Computed values

LDA run on Ti3VO8 in No. 21 finished: magnetization M = 0.08 μB per atom
r2SCAN run on ScCoC in No. 131, ferromagnetic configuration (remark: doubtful) finished: magnetization M = 0.35 μB per atom
r2SCAN run on TiAg in No. 221 (remark: doubtful) finished: magnetization M = 0.64 μB per atom
HISS run on LaMnSbO6 in No. 149, (0001) in-plane biaxial strain of -2% finished: magnetization M = 0.33 μB per atom
PBEsol run on Cu3Au-type PtNi3, [110] axis strained uniaxially by +3% finished: magnetization M = 0.63 μB per atom [measured: unstrained PtNi3 (Cu3Au type (L1_2), ordered, Pm-3m): saturation moment per atom = 0.38 μB (annealed, ordered; extrapolated to 0 K)]
r2SCAN run on Ta2Mn3Al in Cmmm, -2.4% biaxial strain in the (001) plane finished: magnetization M = 0.31 μB per atom
MS-PBEl run on Co5Al in No. 189, +2% equibiaxial strain in (0001), other strain components zero finished: magnetization M = 1.35 μB per atom
PBEsol run on RuCuAl in Imma, +1% uniaxial strain along [001] finished: magnetization M = 0.16 μB per atom
r2SCAN run on Hf2Co6C in Fm-3m, spins ferromagnetic finished: magnetization M = 0.22 μB per atom
r2SCAN run on Ni2SiO4 in Fd-3m, +2% biaxial strain in the (001) plane finished: magnetization M = 0.57 μB per atom
PBEsol run on KRuF2Cl2 in P4/mmm finished: magnetization M = 0.18 μB per atom
PBEsol+SOC run on K2NaUCl6 in No. 225 finished: magnetization M = 0.26 μB per atom
LAK run on Ni in No. 223 finished: magnetization M = 0.82 μB per atom [measured: Ni (fcc, Fm-3m): saturation moment per atom = 0.61 μB (298 K)]
LDA run on B2 MnRh finished: magnetization M = 1.98 μB per atom
r2SCAN+SOC run on Ni9ZnBi2 in No. 123 finished: magnetization M = 0.08 μB per atom
LDA+SOC run on UPd2Si2 in I4/mmm, +3.6% biaxial strain in the (001) plane, other dimensions held finished: magnetization M = 0.00 μB per atom
r2SCAN run on MnPb2 in I4/mcm (remark: not the ground state) finished: magnetization M = 1.34 μB per atom
vdW-DF2 run on MnCu4Hg5 in No. 123 finished: magnetization M = 0.38 μB per atom
r2SCAN run on Co5Ni3Fe2 in No. 38, at the lattice parameters of Co5Ni3Pt2 finished: magnetization M = 1.69 μB per atom
HSE06 run on Zn7CuO8 in P4/mmm, +2% biaxial strain in the (110) plane finished: magnetization M = 0.06 μB per atom
MS0 run on VTaCoSi2 in No. 119, at the lattice parameters of ZrTaCoSi2 finished: magnetization M = 0.81 μB per atom
PBEsol run on Ba2NiF6 in I4/mmm finished: magnetization M = 0.22 μB per atom
LDA run on rhombohedral DyOF finished: magnetization M = 1.67 μB per atom
PBEsol run on K2NaSmCl6 in No. 225 finished: magnetization M = 0.50 μB per atom